At the r2SCAN+rVV10 level, the (105) face of Ac<sub>3</sub>P<sub>2</sub>S (Immm, No. 71) shows a surface energy of 0.96 J/m².
According to DFT (r2SCAN), the (201) face of Nb<sub>6</sub>CuTe (Pm-3, No. 200) has a surface energy of 1.96 J/m².
According to DFT (r2SCAN), the (100) face of Ca<sub>9</sub>As<sub>2</sub>S<sub>6</sub> (Pnma, No. 62) (remark: may be polar) has a surface energy of 0.89 J/m².
According to DFT (r2SCAN), the (111) face of Mg<sub>2</sub>PtTi<sub>2</sub>O<sub>8</sub> (C2/m, No. 12) has a surface energy of 1.12 J/m².
According to r2SCAN+rVV10, the (10-17) face of Ca<sub>3</sub>MgCdSb<sub>2</sub>Te<sub>2</sub> (R3m, No. 160) has a surface energy of 0.49 J/m².
According to DFT (r2SCAN), the (001) face of TlV<sub>4</sub>Se<sub>6</sub>S<sub>2</sub> (Cm, No. 8) has a surface energy of 0.09 J/m².
According to DFT (r2SCAN), the (10-1) face of Zr<sub>3</sub>O<sub>3</sub>N<sub>2</sub> (C2/c, No. 15) (remark: perhaps lowered by a distortion) has a surface energy of 1.24 J/m².
At the DFT (r2SCAN) level, the (10-10) face of Co<sub>5</sub>Ge (P-3m1, No. 164) shows a surface energy of 2.27 J/m².
At the DFT (r2SCAN) level, the (010) surface of Sc3Hf4Co4Cu3Sn3Sb4 (Imm2) (no spin) (remark: may be polar) shows a surface energy of 1.65 J/m².
At the DFT (r2SCAN) level, the (113) face of ZrZnGa<sub>2</sub> (P4<sub>2</sub>/mmc, No. 131) shows a surface energy of 1.42 J/m².
According to DFT (r2SCAN), the (101) face of Al<sub>5</sub>Si<sub>18</sub>C<sub>20</sub>PN<sub>4</sub> (Pm, No. 6) (remark: may be polar) has a surface energy of 3.34 J/m².
At the DFT (r2SCAN) level, the (11-1) face of Eu<sub>3</sub>(BO<sub>3</sub>)<sub>2</sub> (C2/c, No. 15) shows a surface energy of 0.76 J/m².
According to DFT (r2SCAN), the (010) face of AgMg<sub>8</sub>Cd<sub>7</sub>Te<sub>16</sub> (Pm, No. 6) has a surface energy of 0.30 J/m².
According to DFT (r2SCAN), the (131) face of V<sub>3</sub>NiO (Cmcm, No. 63) (remark: perhaps lowered by a distortion) has a surface energy of 1.91 J/m².
According to DFT (r2SCAN), the (001) face of inverse spinel MgGa<sub>2</sub>O<sub>4</sub> (Imma, No. 74) (remark: may be polar) has a surface energy of 2.11 J/m².
According to DFT-PBEsol, the (10-12) surface of VNi2Be (P63/mmc) (no spin) has a surface energy of 2.70 J/m².
At the DFT (r2SCAN) level, the (01-12) face of Zr<sub>30</sub>In<sub>5</sub>CBi<sub>18</sub> (R-3m, No. 166) shows a surface energy of 0.96 J/m².
At the DFT (r2SCAN) level, the (33-1) face of InAl<sub>2</sub>P<sub>3</sub> (Cc, No. 9) shows a surface energy of 0.93 J/m².
According to DFT (r2SCAN), the (01-11) face of Sc<sub>2</sub>WO<sub>6</sub> (P321, No. 150) has a surface energy of 1.09 J/m².
At the DFT (r2SCAN) level, the (0001) surface of Li4Ba3SrP4 (P-3m1) (remark: may be polar) shows a surface energy of 1.29 J/m².
At the r2SCAN+rVV10 level, the (100) face of Zn<sub>2</sub>Sn<sub>2</sub>Sb<sub>3</sub>As (C2, No. 5) shows a surface energy of 0.69 J/m².
At the DFT (r2SCAN) level, the (001) face of TlGaF<sub>4</sub> (I4/mcm, No. 140) (another cut) (remark: may be polar) shows a surface energy of 1.82 J/m².
At the r2SCAN+rVV10 level, the (11-21) surface of K3SbO (P3m1) (remark: perhaps lowered by a distortion) shows a surface energy of 0.28 J/m².
According to r2SCAN+rVV10, the (10-11) face of Ba<sub>2</sub>CaB<sub>2</sub>N<sub>4</sub> (R-3m, No. 166) (remark: may be polar) has a surface energy of 1.47 J/m².